{"formula": "La3MoO6", "sg": "R-3", "xc": "HSE", "remark": "not the ground state", "computed Eg [eV]": 2.54}
{"formula": "MgZn3STe3", "sg": "R3m", "xc": "PBEsol+U+SOC", "average electron effective mass [m₀]": 0.12}
{"formula": "AlSBr", "sg": "Pmn21", "case": "on the lattice of GaSBr", "xc": "BEEF-vdW", "computed direct gap Eg,dir [eV]": 2.980}
{"formula": "KMgCuS2", "sg": "P2/c", "xc": "PET-OMat-S+D3(BJ) (machine-learned potential)", "cell volume per atom [Å³ per atom]": 22.2}
{"formula": "LaCuTe", "sg": "#129", "case": "cell parameters taken from LaAuTe", "xc": "PET-OMat-S (machine-learned potential)", "lowest zone-centre optic mode frequency (negative when imaginary) [cm^-1]": -46.62}
{"formula": "TaWTi2Si4", "sg": "#25", "xc": "HISS", "computed Eg [eV]": 0.00}
{"formula": "BaZnSi2N4", "sg": "#82", "xc": "vdW-DF", "remark": "doubtful: it includes the strain energy of another functional's geometry", "formation enthalpy [eV per atom]": -0.85}
{"formula": "TaMnCoAl", "sg": "F-43m", "xc": "PET-OMat-S+D3(BJ) (machine-learned potential)", "remark": "without LO-TO splitting", "ω_max(Γ) [cm^-1]": 345}
{"formula": "Ta2V3Cr", "sg": "#166", "xc": "HSE", "computed Eg [eV]": 0.00}
{"formula": "CsCdP", "sg": "#187", "xc": "WC", "cell volume per atom [Å³ per atom]": 31.5}
{"formula": "Ba2Au", "sg": "P-3m1", "case": "+4.5% shear strain between [11-20] and [0001]", "xc": "HSE", "lowest zone-centre optic mode frequency (negative when imaginary) [cm^-1]": 55.78}
{"formula": "Ti2Zr4B3C", "sg": "#5", "case": "cell parameters taken from Hf2Zr4B3C", "xc": "TM", "density of states within about 0.2 eV of the Fermi energy [states/eV per atom]": 0.593}
{"formula": "MgCdSe2", "sg": "R3m", "case": "-1.2% uniaxial strain along [0001]", "xc": "B3LYP", "computed Eg [eV]": 2.65}
{"formula": "Mg3ZnZr4Bi4", "sg": "#107", "xc": "GGA-PBEsol", "remark": "without LO-TO splitting", "ω_max(Γ) [cm^-1]": 245}
{"formula": "Zr3PbO8", "sg": "I-42m", "xc": "r²SCAN", "one-third of the trace of the high-frequency dielectric tensor": 5.498, "long-wavelength refractive index n∞ averaged over polarisation directions": 2.345, "signed birefringence (nε − nω)": -0.156}
{"formula": "NaAlSiSe4", "sg": "#82", "case": "cell parameters taken from AgAlSiSe4", "xc": "HSE12", "computed Eg [eV]": 3.93}
{"formula": "GaP", "sg": "#136", "experiment": "GaP (cubic -43m, F-43m): density = 4.13 g/cm³", "xc": "r²SCAN", "unit-cell parameter a [Å]": 6.655, "unit-cell edge length c [Å]": 3.859, "mass density [g/cc]": 3.913, "⟨dNN⟩ [Å]": 2.342, "Ga–neighbour distance averaged over the 4 closest atoms [Å]": 2.366}
{"formula": "TiTaCuC", "sg": "#160", "xc": "TM", "formation enthalpy [eV per atom]": -0.37}
{"formula": "Rh2Cu3", "sg": "#166", "case": "(0001) in-plane biaxial strain of +1%", "xc": "r²SCAN", "remark": "without LO-TO splitting", "ω_max(Γ) [cm^-1]": 254}
{"formula": "K2CdSnS4", "sg": "#121", "experiment": "K2CdSnS4 (monoclinic): band gap = 2.2 eV", "xc": "DSH", "computed Eg [eV]": 4.05}
{"formula": "ordered GaP0.75As0.25", "sg": "#156", "case": "(11-20) in-plane biaxial strain of +1%", "xc": "GFN1-xTB (tight binding)", "cell volume per atom [Å³ per atom]": 23.2}
{"formula": "NiMoO3", "sg": "R-3", "case": "+2% biaxial strain in the (0001) plane, other dimensions held", "xc": "GGA-PBEsol", "density of states within about 0.2 eV of the Fermi energy [states/eV per atom]": 0.425, "spin polarization near the Fermi level [%]": 23.16, "maximum local spin moment [μB]": 1.121, "E_strain [meV per atom]": 11.03, "average in-plane stress (σxx + σyy)/2 (tensile > 0) [GPa]": 8.457}
{"formula": "SrIrZn", "sg": "#187", "xc": "HSE", "computed Eg [eV]": 0.00}
{"formula": "AlSbO4", "sg": "#65", "xc": "r2SCAN0", "computed Eg [eV]": 4.95}